DFT results

When the (100) surface of NaBeP [P4/nmm] (13.1 Å film) is calculated with r²SCAN, the surface energy is 0.61 J m⁻².
We ran rigid-ion Morse (force field) on the (110) O$_{4}$SnZr surface [C2/c] (9.2 Å thick film) and found that its surface energy is 2.06 J m⁻².
We ran vdW-DF3-opt2 on the (010) surface of Sc2IrCoGa4 [Amm2] (10.2 Å film) (remark: doubtful: it includes the strain energy of another functional's geometry) and found that its surface energy is 1.76 J m⁻².
We ran r²SCAN+D3(BJ)-ATM on the (100) surface of Mg2CdZn2S5 [I-4m2] (5.9 Å film) and found that its surface energy is 0.72 J m⁻².
We ran PBEsol on the (11$\bar{2}$0) CoGePt surface [P3m1] (8.1 Å thick film) and found that its surface energy is 1.58 J m⁻².
We ran HSE06 on the (101) CoFe$_{5}$Ni$_{4}$ surface [P4/m] (8.9 Å thick film) (remark: doubtful: it includes the strain energy of another functional's geometry) and found that its surface energy is 2.28 J m⁻².
When the (101) Al$_{5}$Co$_{4}$Pd surface [P4/mmm] (8.3 Å thick film) is calculated with r²SCAN, the surface energy is 2.38 J m⁻².
When the (010) surface plane of Au₂BaGeTe₄ [I222, #23] (film thickness 7.9 Å) is calculated with optPBE-vdW (remark: doubtful: it includes the strain energy of another functional's geometry), the surface energy is 0.24 J m⁻².
We ran HSE06 on the (001) Ga$_{4}$Rh surface [P$\bar{4}$2$_{1}$c] (6.5 Å thick film) (remark: doubtful: it includes the strain energy of another functional's geometry) and found that its surface energy is 1.12 J m⁻².
When the (010) AuSe$_{5}$Y$_{6}$ surface [C2/m] (12.1 Å thick film) is calculated with vdW-DF-C09 (remark: doubtful: it includes the strain energy of another functional's geometry), the surface energy is 1.21 J m⁻².
When the (11$\bar{2}$0) AgIrLa$_{2}$ surface [R$\bar{3}$m] (8.4 Å thick film) is calculated with HSE06 (remark: doubtful: it includes the strain energy of another functional's geometry), the surface energy is 0.87 J m⁻².
We ran vdW-DF2 on the (11$\bar{2}$0) CuOSZn surface [P3m1] (10.0 Å thick film) (remark: doubtful: it includes the strain energy of another functional's geometry) and found that its surface energy is 0.40 J m⁻².
We ran r²SCAN+SOC on the (100) Au$_{2}$CaSi$_{2}$ surface [I4/mmm] (6.5 Å thick film) (remark: doubtful: it includes the strain energy of another functional's geometry) and found that its surface energy is 1.00 J m⁻².
We ran LDA on the (110) InRh$_{2}$Y$_{3}$ surface [P4/mmm] (4.8 Å thick film) (remark: doubtful: it includes the strain energy of another functional's geometry) and found that its surface energy is 1.17 J m⁻².
When the (110) Mg$_{5}$NiZn$_{4}$ surface [P4/mmm] (9.0 Å thick film) is calculated with r²SCAN (remark: doubtful: the cells may differ in a second way, such as a distortion that only some of them made, so their differences needn't come from the stated change), the surface energy is 0.91 J m⁻².
We ran HSE06 on the (100) Ag$_{2}$KO$_{4}$V surface [I$\bar{4}$2m] (11.6 Å thick film) and found that its surface energy is 0.32 J m⁻².